Computed values

Formula	Symmetry	Case	Functional	Remark	Result
a-InGaZnO (In:Ga:Zn = 5:1:6)	-	Zn atom (bonded to 4 O at 1.92 to 2.06 Å), quenched, defect-free, sample ID 3	LAK on r²SCAN geometries	such values missed their lab check; a learned potential made the glass	quadrupole coupling C_Q of ⁶⁷Zn 24.2 MHz
thermal ALD of CoAl on Al/Co-terminated CoAl(110) from CoCp2, then Al(CH3)2Cl, then H2	-	doses: 10 Pa for 2 s then 100 Pa for 10 s then 100 Pa for 10 s, with 5 s purges	a mean-field microkinetic model on r²SCAN+rVV10//rev-vdW-DF2 (worse than guessing on published processes)	this model missed its lab check; the model has no sink for the precursor's carbon, so any that stays limits growth; no sign that the precursor is stable; the slab's lower magnetic state isn't used	highest temperature of the ALD window (scanned from 50 to 400 °C) 375 °C
single bismuth adatom on the clean tantalum-terminated (0001) surface of θ-TaN	-	-	rev-vdW-DF2	the same calculation in r2SCAN+rVV10 missed its lab check on barriers	hopping diffusion barrier in the easiest direction 0.453 eV
the aqueous cleavage of the Si-O bond of SiF3-OSiH3 (a cluster model of SiO2) by water (helped by F⁻)	-	3 further explicit waters, etchant at 1 mol/L, associative path	r²SCAN-D4/SMD//B3LYP-D4	this method missed its lab check	Gibbs energy barrier at 25 °C (largest rise from the reactants or any minimum reached first) 54.7 kJ/mol; log10 of the Eyring rate per bond in s⁻¹ (25 °C, 1 mol/L of etchant) 3.2
Mo(110) with half a monolayer of O adsorbed at three-fold hollows in a (2×1) pattern	-	surface Mo atom (bonded to H, O and 10 Mo, and to O of the adsorbate; 1.1 Å below the adsorbate-free surface's top heavy atom) beside the adsorbed product of the step MeOH → OMe* + H* (MeOH dissociates at a bond to H), areal coverage of 0.89 per square nanometer	PBEsol ΔSCF on r²SCAN+rVV10 geometries	the product may have lower forms	core-level Mo 3d5/2 binding energy (from the Fermi level, calibrated to one measured line) 228.18 eV; core-level Mo 3d5/2 binding-energy shift (relative to the substrate's own line) 0.29 eV
an adlayer of N(CH3)2 on Sc/Si-terminated ScSi(010) (axes c < a < b)	-	1.16 nm² cell	optB88-vdW//rev-vdW-DF2	not checked against measurements; the program warned about an electronic state	mean formation energy per adsorbate (4.3 per nm², against CH4(g), NH3(g) and H2(g)) 0.60 eV; mean formation energy per adsorbate (6.0 per nm², against CH4(g), NH3(g) and H2(g)) 0.99 eV
PdAl	P213	Al vacancy	r2SCAN	not checked against measurements	migration volume 4.2 Å³; Vineyard attempt frequency 3.8 THz; magnitude of the saddle's imaginary frequency 3.4 THz
bare (0001) β-Si₃N₄	-	surface N atom (bonded to H and 2 Si; 0.3 Å below the adsorbate-free surface's top heavy atom) beside reacted HCl (split into Cl (on Si) and H (on N)), areal coverage of 0.67 per square nanometer	r²SCAN ΔSCF on r²SCAN+rVV10 geometries	its lab check passed, but had no case like this; the surface is metastable, as it has a lower form; other products may be lower	core-level N 1s binding energy (from the vacuum level of the adsorbate-free surface, calibrated to one measured line) 403.55 eV; core-level N 1s binding-energy shift (relative to the substrate's own line) 0.91 eV; initial-state part of the N 1s shift (relative to the substrate's own line) 0.36 eV; final-state (screening) part of the N 1s shift (relative to the substrate's own line) 0.55 eV
Rh_Zr substitutional defect in amorphous Ni₅₀Zr₅₀	-	averaged over sites	PBEsol on r²SCAN geometries	not checked against measurements; a learned potential made the glass; only 2 sites gave a value	substitution energy (against bulk Rh and bulk Zr) -0.54 eV
isolated system of one neutral scandium atom and one neutral tellurium atom	-	pair energy minus the sum of the isolated-atom energies, lowest state found	scalar-relativistic CCSD(T)	not checked against measurements	interaction energy (0.7 Å apart) 621.3 eV; interaction energy (0.8 Å apart) 393.1 eV; interaction energy (0.9 Å apart) 260.7 eV; interaction energy (1 Å apart) 177.5 eV; interaction energy (1.1 Å apart) 121.2 eV; interaction energy (1.2 Å apart) 81.65 eV
amorphous In-Zn oxide (In:Zn = 1:2)	-	In atom (bonded to 5 O at 2.09 to 2.23 Å), defect-free, quenched sample 2	LAK on r²SCAN geometries	such values missed their lab check, which had only other elements; a learned potential made the glass	quadrupole coupling C_Q of ¹¹⁵In 192 MHz
zinc blende cadmium telluride	F-43m	substitutional Pt impurity at the Cd site	r²SCAN+rVV10 with HSE06 band edges	-	zero phonon line (hole capture at charge -1) 1.06 eV; relaxation energy (hole capture at charge -1) 0.20 eV; mean phonon energy (hole capture at charge -1) 11 meV; lower bound on the Huang Rhys factor (hole capture at charge -1) 17.7; classical barrier to nonradiative capture (hole capture at charge -1) 0.91 eV; emission width at 300 K (hole capture at charge -1) 0.24 eV